[LAK on r2SCAN geometries] amorphous Ga-Zn oxide (Ga:Zn = 2:1), Ga atom (bonded to 4 O; 3.88 Å from the defect) at interstitial H (charge -1; as a hydroxyl; nearest metals Ga at 2.2 Å, Ga at 2.2 Å, Zn at 2.4 Å, Ga at 2.9 Å and Ga at 3.1 Å) (remark: such values missed their lab check; a learned potential made the glass; metals trap two of the electrons): C_Q(⁷¹Ga) = -11.9 MHz
[r²SCAN] amorphous In-Ga oxide (In:Ga = 1:5), Ga atom (bonded to 4 O; 2.90 Å from the defect) at an O vacancy (charge +2; the missing O was bonded to 1 In and 2 Ga; nearest metals Ga at 2.2 Å, In at 2.3 Å, Ga at 2.7 Å, Ga at 2.9 Å and Ga at 3.3 Å) (remark: such values missed their lab check; a learned potential made the glass): C_Q(⁷¹Ga) = 27.7 MHz, electric field gradient asymmetry parameter = 0.79
[HSE06 on r2SCAN geometries] a-GaZnO (Ga:Zn = 5:1), Ga atom (bonded to 4 O; 2.44 Å from the defect) at interstitial H (charge +1; as a hydroxyl; nearest metals Ga at 2.4 Å, Ga at 2.4 Å, Ga at 2.5 Å, Ga at 2.9 Å and Zn at 3.1 Å) (remark: such values missed their lab check; a learned potential made the glass): C_Q(⁷¹Ga) = -37.7 MHz